DFT results

[DFT-PBEsol] AgRuRh2Co2 [Pm], 2 + 2 superlattice: formation energy = 0.22 eV atom⁻¹